Within HSE, PtZnRh₆ (#65) is found to have a N(E) within ~0.2 eV of EF of 0.737 states/eV per atom.

Sn₄AgAu₂ (#166) (under 6 GPa pressure) was studied in rMS-RPBEl, where its N(E) within ~0.2 eV of EF equals 0.370 states/eV per atom.

FeB-type titanium monosilicide was studied in LDA, where its N(E) within ~0.2 eV of EF equals 0.318 states/eV per atom.

Within HSE, Ga₂Ti₅HfO₂ (#38) is found to have a N(E) within ~0.2 eV of EF of 0.446 states/eV per atom.

AlBiPAs (#25) was studied in rVV10, where its N(E) within ~0.2 eV of EF equals 0.270 states/eV per atom.

Within GGA-PBEsol, iridium monoboride (#63) (-1.5% (010) biaxial strain) is found to have a N(E) within ~0.2 eV of EF of 0.123 states/eV per atom, an elastic strain energy of 9.848 meV atom⁻¹ and a direction-averaged in-plane stress σip (positive for tension) of -9.320 GPa.

Al₄Ir₅Hf (#123) was studied in GGA-PBEsol, where its N(E) within ~0.2 eV of EF equals 0.222 states/eV per atom.

Within GGA-PBEsol, CoAl5 (P-3m1) (on the lattice of PtAl5) is found to have a N(E) within ~0.2 eV of EF of 0.482 states/eV per atom, a spin polarization near EF of -20.04 % and a largest local spin magnetic moment μ_spin of 0.637 μ_B.